r²SCAN gives Ca2IrCu2 (space group C2/c) a ⟨V_Bader⟩(Ca) of 13.8 Å^3, a ⟨V_Bader⟩(Ir) of 30.9 Å^3 and a ⟨V_Bader⟩(Cu) of 18.9 Å^3.
r²SCAN gives LaCu2Sn2 (space group P21/m) a ⟨V_Bader⟩(La) of 23.5 Å^3, a ⟨V_Bader⟩(Cu) of 16.9 Å^3 and a ⟨V_Bader⟩(Sn) of 25.0 Å^3.
r²SCAN gives Ag8Zn2Al (space group C2/m) a ⟨V_Bader⟩(Ag) of 17.8 Å^3, a ⟨V_Bader⟩(Zn) of 13.6 Å^3 and a ⟨V_Bader⟩(Al) of 11.7 Å^3.
r²SCAN gives Y3Au4Ga7 (space group C2/m) a ⟨V_Bader⟩(Y) of 15.7 Å^3, a ⟨V_Bader⟩(Au) of 25.3 Å^3 and a ⟨V_Bader⟩(Ga) of 16.9 Å^3.
r²SCAN gives Zr5RhZn4 (space group P4/mmm) a ⟨V_Bader⟩(Zr) of 16.1 Å^3, a ⟨V_Bader⟩(Rh) of 22.6 Å^3 and a ⟨V_Bader⟩(Zn) of 19.7 Å^3.
r²SCAN predicts that Sr2Pd3AlGe4 (space group P-4m2) has a ⟨V_Bader⟩(Sr) of 18.1 Å^3, a ⟨V_Bader⟩(Pd) of 21.9 Å^3, a ⟨V_Bader⟩(Al) of 10.4 Å^3 and a ⟨V_Bader⟩(Ge) of 21.7 Å^3.
r²SCAN gives La2InRhO6 (space group P21/c) a ⟨V_Bader⟩(La) of 17.8 Å^3, a ⟨V_Bader⟩(In) of 11.0 Å^3, a ⟨V_Bader⟩(Rh) of 11.8 Å^3 and a ⟨V_Bader⟩(O) of 12.4 Å^3.
r²SCAN gives TaNbCrFe (space group F-43m) a ⟨V_Bader⟩(Ta) of 15.5 Å^3, a ⟨V_Bader⟩(Nb) of 14.4 Å^3, a ⟨V_Bader⟩(Cr) of 13.3 Å^3 and a ⟨V_Bader⟩(Fe) of 14.4 Å^3.
r²SCAN predicts that NaBaCrH6 (space group F-43m) has a ⟨V_Bader⟩(Na) of 10.5 Å^3, a ⟨V_Bader⟩(Ba) of 26.0 Å^3, a ⟨V_Bader⟩(Cr) of 10.9 Å^3 and a ⟨V_Bader⟩(H) of 11.9 Å^3.
r²SCAN predicts that Ti5MnRh6 (space group P2/m) has a ⟨V_Bader⟩(Ti) of 9.4 Å^3, a ⟨V_Bader⟩(Mn) of 11.5 Å^3 and a ⟨V_Bader⟩(Rh) of 19.5 Å^3.
r²SCAN gives Ac2RuO6H (space group P21/c) a ⟨V_Bader⟩(Ac) of 22.0 Å^3, a ⟨V_Bader⟩(Ru) of 9.8 Å^3, a ⟨V_Bader⟩(O) of 14.5 Å^3 and a ⟨V_Bader⟩(H) of 1.1 Å^3.
r²SCAN+rVV10 predicts that Rb3K2AuBi2 (space group R-3m) has a ⟨V_Bader⟩(Rb) of 32.5 Å^3, a ⟨V_Bader⟩(K) of 25.0 Å^3, a ⟨V_Bader⟩(Au) of 39.7 Å^3 and a ⟨V_Bader⟩(Bi) of 64.1 Å^3.
r²SCAN predicts that Pd6PtZn (space group P4/mmm) has a ⟨V_Bader⟩(Pd) of 15.0 Å^3, a ⟨V_Bader⟩(Pt) of 16.8 Å^3 and a ⟨V_Bader⟩(Zn) of 11.2 Å^3.
r²SCAN+U gives CsLiCeBr5 (space group C2/c) a ⟨V_Bader⟩(Cs) of 40.7 Å^3, a ⟨V_Bader⟩(Li) of 4.1 Å^3, a ⟨V_Bader⟩(Ce) of 21.1 Å^3 and a ⟨V_Bader⟩(Br) of 45.8 Å^3.
r²SCAN+rVV10 predicts that C4H8Cl4O2Re (space group C2/c) has a ⟨V_Bader⟩(Re) of 11.4 Å^3, a ⟨V_Bader⟩(H) of 6.2 Å^3, a ⟨V_Bader⟩(C) of 8.3 Å^3, a ⟨V_Bader⟩(O) of 13.5 Å^3 and a ⟨V_Bader⟩(Cl) of 29.5 Å^3.
r²SCAN+rVV10 predicts that CuTa2S4 (space group P3m1) has a ⟨V_Bader⟩(Cu) of 12.7 Å^3, a ⟨V_Bader⟩(Ta) of 13.0 Å^3 and a ⟨V_Bader⟩(S) of 21.1 Å^3.
r²SCAN+U predicts that YMnO3 (space group P21/c) has a ⟨V_Bader⟩(Y) of 12.9 Å^3, a ⟨V_Bader⟩(Mn) of 9.0 Å^3 and a ⟨V_Bader⟩(O) of 13.8 Å^3.
r²SCAN predicts that Ti6FeAs2 (space group P-62m) has a ⟨V_Bader⟩(Ti) of 11.9 Å^3, a ⟨V_Bader⟩(Fe) of 21.3 Å^3 and a ⟨V_Bader⟩(As) of 23.4 Å^3.
r²SCAN predicts that BaMgPd2 (space group Pmmn) has a ⟨V_Bader⟩(Ba) of 29.7 Å^3, a ⟨V_Bader⟩(Mg) of 8.5 Å^3 and a ⟨V_Bader⟩(Pd) of 31.3 Å^3.
r²SCAN gives BaBiO3 (space group C2/m) a ⟨V_Bader⟩(Ba) of 23.8 Å^3, a ⟨V_Bader⟩(Bi) of 16.5 Å^3 and a ⟨V_Bader⟩(O) of 14.9 Å^3.
r²SCAN gives V2W (space group Fd-3m) a ⟨V_Bader⟩(V) of 11.3 Å^3 and a ⟨V_Bader⟩(W) of 19.6 Å^3.
r²SCAN+U gives SrFeOsO6 (space group P312) a ⟨V_Bader⟩(Sr) of 17.8 Å^3, a ⟨V_Bader⟩(Fe) of 7.6 Å^3, a ⟨V_Bader⟩(Os) of 9.4 Å^3 and a ⟨V_Bader⟩(O) of 14.8 Å^3.
r²SCAN predicts that InSnF4 (space group P-1) has a ⟨V_Bader⟩(In) of 30.9 Å^3, a ⟨V_Bader⟩(Sn) of 14.9 Å^3 and a ⟨V_Bader⟩(F) of 16.1 Å^3.
r²SCAN gives Li2NiAl8 (space group P4/mmm) a ⟨V_Bader⟩(Li) of 3.3 Å^3, a ⟨V_Bader⟩(Ni) of 30.1 Å^3 and a ⟨V_Bader⟩(Al) of 16.9 Å^3.
r²SCAN+rVV10 predicts that C7H5ClO2Ru (space group P21/c) has a ⟨V_Bader⟩(Ru) of 15.2 Å^3, a ⟨V_Bader⟩(H) of 5.8 Å^3, a ⟨V_Bader⟩(C) of 10.7 Å^3, a ⟨V_Bader⟩(O) of 19.3 Å^3 and a ⟨V_Bader⟩(Cl) of 33.0 Å^3.
r²SCAN predicts that In5Ga2 (space group P4/mbm) has a ⟨V_Bader⟩(In) of 26.0 Å^3 and a ⟨V_Bader⟩(Ga) of 20.9 Å^3.
r²SCAN predicts that Sr2Zn12Al5 (space group R-3m) has a ⟨V_Bader⟩(Sr) of 18.3 Å^3, a ⟨V_Bader⟩(Zn) of 18.0 Å^3 and a ⟨V_Bader⟩(Al) of 14.1 Å^3.
r²SCAN+rVV10 gives EuPaAs2 (space group R-3m) a ⟨V_Bader⟩(Eu) of 20.2 Å^3, a ⟨V_Bader⟩(Pa) of 22.1 Å^3 and a ⟨V_Bader⟩(As) of 31.0 Å^3.
r²SCAN+rVV10 predicts that Cs5TlCl6 (space group C2/m) has a ⟨V_Bader⟩(Cs) of 39.5 Å^3, a ⟨V_Bader⟩(Tl) of 34.9 Å^3 and a ⟨V_Bader⟩(Cl) of 38.3 Å^3.
r²SCAN+rVV10 gives SrGe2I6 (space group C2/m) a ⟨V_Bader⟩(Sr) of 20.0 Å^3, a ⟨V_Bader⟩(Ge) of 19.6 Å^3 and a ⟨V_Bader⟩(I) of 48.3 Å^3.
r²SCAN gives CdP4O11 (space group P-1) a ⟨V_Bader⟩(Cd) of 14.4 Å^3, a ⟨V_Bader⟩(P) of 2.9 Å^3 and a ⟨V_Bader⟩(O) of 16.9 Å^3.
r²SCAN+rVV10 predicts that HgSiPH (space group P3m1) has a ⟨V_Bader⟩(Hg) of 34.1 Å^3, a ⟨V_Bader⟩(Si) of 8.2 Å^3, a ⟨V_Bader⟩(P) of 28.7 Å^3 and a ⟨V_Bader⟩(H) of 11.9 Å^3.